First-principles data

| Compound | Case | Functional | Remark | I_IR per cell (E ⊥ surface) [km/mol] |
|---|---|---|---|---|
| α-cristobalite SiO2(101) surface with 4.9 single silanol groups per nm² | band of the Si-O stretch of OH bonded to Si (the higher in wavenumber of 2 such; one mode per cell) at the reacting site after the step O-Hf(C5H5)2Cl* + H2O → O-Hf(C5H5)2(OH)* + HCl (earlier: HfCp2Cl2 binds at O-H and loses Cl as HCl), 1.6 nm² cell | rev-vdW-DF2 | not checked against measurements; the product may have lower forms | 53 |